First-principles data

Q: What does HSE06 on r²SCAN geometries give for an O atom (bonded to 3 In and 1 Zn; 3.01 Å from the defect) at an O vacancy holding two H (charge +2; as one H on metal and a hydroxyl; the missing O was bonded to 2 In, 1 Ga and 1 Zn; nearest metals Ga at 1.7 Å, Zn at 2.2 Å, In at 2.3 Å, In at 2.3 Å and In at 3.7 Å) in amorphous InGaZnO4 (cooled at 270 K/ps) (remark: such values missed their lab check; a learned potential made the glass)?
A: The oxygen-17 quadrupolar coupling C_Q is 3.85 MHz.